amorphous HfO2 (6.7 OH per nm²) that has undergone O-H* + MoO2Cl2 → O-MoO2Cl* + HCl, H2 adsorbed, at a gas pressure of 10 Pa, in a 1.19 nm² simulation cell; transition-state theory on optB88-vdW//r²SCAN+rVV10 (remark: not checked against measurements; one patch of a glass that a learned potential made); log10 of the fractional coverage of physisorbed or chemisorbed intact molecules in equilibrium with the gas at 250 °C, not counting reactions: -7.2
bare (100) face of TiN, bis(ethylbenzene)molybdenum adsorbed on a full inhibitor layer of butanethiol (bound by BuSH → C4H9S* + ½ H2; 5.6 per nm²), at a gas pressure of 10 Pa, in a 1.78 nm² simulation cell; transition-state theory on rev-vdW-DF2//r²SCAN+rVV10 (remark: not checked against measurements; a structure isn't fully relaxed; its electronic state is in doubt; the reference layer relaxed to a lower form; with estimated vibrations); log10 of the fractional coverage of physisorbed or chemisorbed intact molecules in equilibrium with the gas at 250 °C, not counting reactions: -10.1